First-principles data

At the DFT-PBEsol level, GaAlBAs3 in Cm shows a volume per atom of 19 Å³ per atom.